Compound & Space group & Case & Method & Remark & Result \\
\hline
wurtzite GaN & P63mc & vacancy of Ga next to a vacancy of N, charge +3, spin 3/2, about Cs symmetry, nucleus: Ga with 4 N at 1.93 to 1.94 Å, 1.94 Å from the atom with the most spin, mean of 2 alike, the higher in isotropic coupling's size of 2 such & DD-PBE0 on HSE06 geometries & a state with opposed spins is lower; the ground state is unsure; the isotropic part lacks core polarization & isotropic hyperfine parameter a(⁶⁹Ga) -34.2 MHz; dipolar hyperfine coupling T(⁶⁹Ga) (A∥ = A$_{iso}$ + 2T) -0.42 MHz \\
bare W(110) & - & HfCl4 adsorbed on a full inhibitor layer of N,N-dimethylaniline (bound by PhNMe2 → C8H10N* + ½ H2; 2.0 per nm²), 1.48 nm² cell & optB88-vdW//r2SCAN+rVV10 & not checked against measurements & E$_{ads}$ of the molecule (negative = bound) -0.98 eV \\